DFT results

| Formula | Symmetry | Functional | Result |
|---|---|---|---|
| CaMgCd2 | Fm-3m | PBEsol | minimum eigenvalue of the electron-phonon resistivity tensor ρ_e-ph at room temperature 14.82 uOhm cm; ρ_max/ρ_min over crystal directions 1.00; 300 K nanowire resistivity for a square cross section 8 nm on a side 24.7 uOhm cm |
| CaYSi2 | Amm2 | PBEsol | minimum eigenvalue of the electron-phonon resistivity tensor ρ_e-ph at room temperature 15.41 uOhm cm; ρ_max/ρ_min over crystal directions 8.82; ρ_ph(77 K) from Ziman's resistivity formula 3.61 uOhm cm; temperature coefficient of resistivity (TCR) due to electron-phonon scattering at room temperature 0.39 % per K; Drude scattering time τ at room temperature 14.5 fs; ħω_p (PBEsol) 3.23 eV |
| BaNi2Ge | P63/mmc, No. 194 | r2SCAN | minimum eigenvalue of the electron-phonon resistivity tensor ρ_e-ph at room temperature 14.03 uOhm cm |
| TcRh4 | R-3m | PBEsol | minimum eigenvalue of the electron-phonon resistivity tensor ρ_e-ph at room temperature 7.23 uOhm cm; ρ_max/ρ_min over crystal directions 2.38; ρ_ph(77 K) from Ziman's resistivity formula 1.08 uOhm cm; temperature coefficient of resistivity (TCR) due to electron-phonon scattering at room temperature 0.373 % per K; Drude scattering time τ at room temperature 8.9 fs; ħω_p (PBEsol) 7.83 eV |
| PtCu | P4/mmm | PBEsol | minimum eigenvalue of the electron-phonon resistivity tensor ρ_e-ph at room temperature 6.74 uOhm cm; ρ_max/ρ_min over crystal directions 1.00; ρ_ph(77 K) from Ziman's resistivity formula 1.31 uOhm cm; temperature coefficient of resistivity (TCR) due to electron-phonon scattering at room temperature 0.35 % per K; Drude scattering time τ at room temperature 15.8 fs; ħω_p (PBEsol) 6.77 eV |
| Li2PtP | R-3m, No. 166 | r2SCAN | minimum eigenvalue of the electron-phonon resistivity tensor ρ_e-ph at room temperature 13.91 uOhm cm; ρ_max/ρ_min over crystal directions 23.45; electrical resistivity due to phonon scattering at 77 K, calculated with Ziman's formula and the r2SCAN functional 3.50 uOhm cm; r2SCAN phonon-limited TCR at room temperature 0.368 % per K; r2SCAN Drude scattering time τ at room temperature 6.9 fs; ħω_p (r²SCAN) 5.89 eV |
| NaPdSb | Cmcm, No. 63 | PBEsol | minimum eigenvalue of the electron-phonon resistivity tensor ρ_e-ph at room temperature 78.27 uOhm cm; ρ_max/ρ_min over crystal directions 5.57; ρ_ph(77 K) from Ziman's resistivity formula 34.48 uOhm cm; temperature coefficient of resistivity (TCR) due to electron-phonon scattering at room temperature 0.34 % per K; Drude scattering time τ at room temperature 13.9 fs; ħω_p (PBEsol) 1.53 eV |
| LaRu2GaGe | I4mm, No. 107 | PBEsol | minimum eigenvalue of the electron-phonon resistivity tensor ρ_e-ph at room temperature 52.12 uOhm cm; ρ_max/ρ_min over crystal directions 1.03; ρ_ph(77 K) from Ziman's resistivity formula 10.01 uOhm cm; temperature coefficient of resistivity (TCR) due to electron-phonon scattering at room temperature 0.352 % per K; Drude scattering time τ at room temperature 13.8 fs; ħω_p (PBEsol) 2.60 eV |
| Rb2Au2Cd | Immm, No. 71 | r2SCAN | minimum eigenvalue of the electron-phonon resistivity tensor ρ_e-ph at room temperature 12.24 uOhm cm; ρ_max/ρ_min over crystal directions 4.92; electrical resistivity due to phonon scattering at 77 K, calculated with Ziman's formula and the r2SCAN functional 4.41 uOhm cm; r2SCAN phonon-limited TCR at room temperature 0.34 % per K; r2SCAN Drude scattering time τ at room temperature 11.5 fs; ħω_p (r²SCAN) 4.77 eV |
| Lu2PI2 | P-3m1, No. 164 | PBEsol | minimum eigenvalue of the electron-phonon resistivity tensor ρ_e-ph at room temperature 18.23 uOhm cm; ρ_max/ρ_min over crystal directions 29.72; ρ_ph(77 K) from Ziman's resistivity formula 4.91 uOhm cm; temperature coefficient of resistivity (TCR) due to electron-phonon scattering at room temperature 0.36 % per K; Drude scattering time τ at room temperature 16.7 fs; ħω_p (PBEsol) 3.30 eV |
| Zr6RuSb2 | P-62m | PBEsol | minimum eigenvalue of the electron-phonon resistivity tensor ρ_e-ph at room temperature 55.61 uOhm cm; ρ_max/ρ_min over crystal directions 2.86; ρ_ph(77 K) from Ziman's resistivity formula 17.77 uOhm cm; temperature coefficient of resistivity (TCR) due to electron-phonon scattering at room temperature 0.35 % per K; Drude scattering time τ at room temperature 5.3 fs; ħω_p (PBEsol) 3.07 eV |
| SrRu2As2 | I4/mmm, No. 139 | PBEsol | minimum eigenvalue of the electron-phonon resistivity tensor ρ_e-ph at room temperature 26.35 uOhm cm; ρ_max/ρ_min over crystal directions 1.80; ρ_ph(77 K) from Ziman's resistivity formula 7.22 uOhm cm; temperature coefficient of resistivity (TCR) due to electron-phonon scattering at room temperature 0.35 % per K; Drude scattering time τ at room temperature 10.8 fs; ħω_p (PBEsol) 3.47 eV |
| BaMg2Ge2 | I4/mmm, No. 139 | PBEsol | minimum eigenvalue of the electron-phonon resistivity tensor ρ_e-ph at room temperature 49.77 uOhm cm; ρ_max/ρ_min over crystal directions 1.23; ρ_ph(77 K) from Ziman's resistivity formula 10.47 uOhm cm; temperature coefficient of resistivity (TCR) due to electron-phonon scattering at room temperature 0.35 % per K; Drude scattering time τ at room temperature 13.1 fs; ħω_p (PBEsol) 2.56 eV |
| A15 Zr3Sn | Pm-3n, No. 223 | PBEsol | minimum eigenvalue of the electron-phonon resistivity tensor ρ_e-ph at room temperature 85.23 uOhm cm; ρ_max/ρ_min over crystal directions 1.00; ρ_ph(77 K) from Ziman's resistivity formula 15.50 uOhm cm; temperature coefficient of resistivity (TCR) due to electron-phonon scattering at room temperature 0.35 % per K; Drude scattering time τ at room temperature 3.8 fs; ħω_p (PBEsol) 3.88 eV |
| Ti2AlN | P63/mmc, No. 194 | PBEsol | minimum eigenvalue of the electron-phonon resistivity tensor ρ_e-ph at room temperature 16.46 uOhm cm; ρ_max/ρ_min over crystal directions 1.37; ρ_ph(77 K) from Ziman's resistivity formula 0.99 uOhm cm; temperature coefficient of resistivity (TCR) due to electron-phonon scattering at room temperature 0.46 % per K; Drude scattering time τ at room temperature 19.1 fs; ħω_p (PBEsol) 3.77 eV |
| YbZnAlH | P4/nmm | PBEsol | minimum eigenvalue of the electron-phonon resistivity tensor ρ_e-ph at room temperature 9.32 uOhm cm; ρ_max/ρ_min over crystal directions 5.31; ρ_ph(77 K) from Ziman's resistivity formula 1.95 uOhm cm; temperature coefficient of resistivity (TCR) due to electron-phonon scattering at room temperature 0.41 % per K; Drude scattering time τ at room temperature 21.9 fs; ħω_p (PBEsol) 4.18 eV |
| SrMg4Si | Cmcm, No. 63 | r2SCAN | minimum eigenvalue of the electron-phonon resistivity tensor ρ_e-ph at room temperature 10.17 uOhm cm; ρ_max/ρ_min over crystal directions 20.50; electrical resistivity due to phonon scattering at 77 K, calculated with Ziman's formula and the r2SCAN functional 2.38 uOhm cm; r2SCAN phonon-limited TCR at room temperature 0.372 % per K; r2SCAN Drude scattering time τ at room temperature 19.7 fs; ħω_p (r²SCAN) 3.75 eV |
| YbNiPH | P4/nmm, No. 129 | PBEsol | minimum eigenvalue of the electron-phonon resistivity tensor ρ_e-ph at room temperature 17.21 uOhm cm; ρ_max/ρ_min over crystal directions 1.76; ρ_ph(77 K) from Ziman's resistivity formula 2.71 uOhm cm; temperature coefficient of resistivity (TCR) due to electron-phonon scattering at room temperature 0.39 % per K; Drude scattering time τ at room temperature 16.7 fs; ħω_p (PBEsol) 3.81 eV |
| RbAlSn | P4/nmm, No. 129 | r2SCAN | minimum eigenvalue of the electron-phonon resistivity tensor ρ_e-ph at room temperature 43.08 uOhm cm; ρ_max/ρ_min over crystal directions 139.73; electrical resistivity due to phonon scattering at 77 K, calculated with Ziman's formula and the r2SCAN functional 12.73 uOhm cm; r2SCAN phonon-limited TCR at room temperature 0.35 % per K; r2SCAN Drude scattering time τ at room temperature 10.2 fs; ħω_p (r²SCAN) 2.73 eV |
| Pt2Be | I4/mmm, No. 139 | PBEsol | minimum eigenvalue of the electron-phonon resistivity tensor ρ_e-ph at room temperature 3.86 uOhm cm; ρ_max/ρ_min over crystal directions 2.19; ρ_ph(77 K) from Ziman's resistivity formula 0.81 uOhm cm; temperature coefficient of resistivity (TCR) due to electron-phonon scattering at room temperature 0.366 % per K; Drude scattering time τ at room temperature 18.0 fs; ħω_p (PBEsol) 7.61 eV |
| CrB-type yttrium monosilicide | - | PBEsol | minimum eigenvalue of the electron-phonon resistivity tensor ρ_e-ph at room temperature 11.29 uOhm cm; ρ_max/ρ_min over crystal directions 5.95; 300 K nanowire resistivity for a square cross section 8 nm on a side 16.6 uOhm cm |
| Pd5PbSi | P4/mmm, No. 123 | PBEsol | minimum eigenvalue of the electron-phonon resistivity tensor ρ_e-ph at room temperature 11.07 uOhm cm; ρ_max/ρ_min over crystal directions 1.36; ρ_ph(77 K) from Ziman's resistivity formula 2.57 uOhm cm; temperature coefficient of resistivity (TCR) due to electron-phonon scattering at room temperature 0.35 % per K; Drude scattering time τ at room temperature 36.7 fs; ħω_p (PBEsol) 3.15 eV |
| ThBiPo | I4/mmm, No. 139 | PBEsol | minimum eigenvalue of the electron-phonon resistivity tensor ρ_e-ph at room temperature 23.77 uOhm cm; ρ_max/ρ_min over crystal directions 6.34; ρ_ph(77 K) from Ziman's resistivity formula 7.25 uOhm cm; temperature coefficient of resistivity (TCR) due to electron-phonon scattering at room temperature 0.34 % per K; Drude scattering time τ at room temperature 12.9 fs; ħω_p (PBEsol) 3.39 eV |
| SrCoSi | P4/nmm, No. 129 | PBEsol | minimum eigenvalue of the electron-phonon resistivity tensor ρ_e-ph at room temperature 15.59 uOhm cm; ρ_max/ρ_min over crystal directions 1.40; ρ_ph(77 K) from Ziman's resistivity formula 2.80 uOhm cm; temperature coefficient of resistivity (TCR) due to electron-phonon scattering at room temperature 0.38 % per K; Drude scattering time τ at room temperature 22.4 fs; ħω_p (PBEsol) 3.36 eV |
| NbVRe2 | Fm-3m, No. 225 | PBEsol | minimum eigenvalue of the electron-phonon resistivity tensor ρ_e-ph at room temperature 13.03 uOhm cm; ρ_max/ρ_min over crystal directions 1.00; 300 K nanowire resistivity for a square cross section 8 nm on a side 31.6 uOhm cm |
| Lu2GeTe | R-3m, No. 166 | PBEsol | minimum eigenvalue of the electron-phonon resistivity tensor ρ_e-ph at room temperature 22.85 uOhm cm; ρ_max/ρ_min over crystal directions 1.07; ρ_ph(77 K) from Ziman's resistivity formula 3.90 uOhm cm; temperature coefficient of resistivity (TCR) due to electron-phonon scattering at room temperature 0.36 % per K; Drude scattering time τ at room temperature 30.9 fs; ħω_p (PBEsol) 2.60 eV |
| CoSn-type PtTl | - | r2SCAN | minimum eigenvalue of the electron-phonon resistivity tensor ρ_e-ph at room temperature 6.93 uOhm cm; ρ_max/ρ_min over crystal directions 8.81; electrical resistivity due to phonon scattering at 77 K, calculated with Ziman's formula and the r2SCAN functional 3.87 uOhm cm; r2SCAN phonon-limited TCR at room temperature 0.339 % per K; r2SCAN Drude scattering time τ at room temperature 9.8 fs; ħω_p (r²SCAN) 5.44 eV |
| Sc3CoC4 | Immm, No. 71 | PBEsol | minimum eigenvalue of the electron-phonon resistivity tensor ρ_e-ph at room temperature 25.08 uOhm cm; ρ_max/ρ_min over crystal directions 6.11; 300 K nanowire resistivity for a square cross section 8 nm on a side 33.3 uOhm cm |
| MAX-phase Ta2GaC | - | PBEsol | minimum eigenvalue of the electron-phonon resistivity tensor ρ_e-ph at room temperature 13.81 uOhm cm; ρ_max/ρ_min over crystal directions 3.07; ρ_ph(77 K) from Ziman's resistivity formula 2.63 uOhm cm; temperature coefficient of resistivity (TCR) due to electron-phonon scattering at room temperature 0.39 % per K; Drude scattering time τ at room temperature 11.3 fs; ħω_p (PBEsol) 4.93 eV |
| ScNi2Si2 | I4/mmm, No. 139 | PBEsol | minimum eigenvalue of the electron-phonon resistivity tensor ρ_e-ph at room temperature 10.62 uOhm cm; ρ_max/ρ_min over crystal directions 1.85; 300 K nanowire resistivity for a square cross section 8 nm on a side 17.3 uOhm cm |
| PrPd5Al2 | I4/mmm, No. 139 | r2SCAN | minimum eigenvalue of the electron-phonon resistivity tensor ρ_e-ph at room temperature 10.30 uOhm cm; ρ_max/ρ_min over crystal directions 1.65; electrical resistivity due to phonon scattering at 77 K, calculated with Ziman's formula and the r2SCAN functional 2.01 uOhm cm; r2SCAN phonon-limited TCR at room temperature 0.362 % per K; r2SCAN Drude scattering time τ at room temperature 25.9 fs; ħω_p (r²SCAN) 3.99 eV |
| BaCo2Ga6Al3 | P6/mmm, No. 191 | PBEsol | minimum eigenvalue of the electron-phonon resistivity tensor ρ_e-ph at room temperature 11.97 uOhm cm; ρ_max/ρ_min over crystal directions 2.12; ρ_ph(77 K) from Ziman's resistivity formula 3.00 uOhm cm; temperature coefficient of resistivity (TCR) due to electron-phonon scattering at room temperature 0.36 % per K; Drude scattering time τ at room temperature 25.5 fs; ħω_p (PBEsol) 3.22 eV |